When YSc₃Al₄Ge₄ (Cm) is calculated with GGA-PBEsol, the formation energy from the elements is -0.7 eV atom⁻¹.
When AgCuIn (I4mm) is calculated with HSE06, the formation energy from the elements is 0.0 eV atom⁻¹.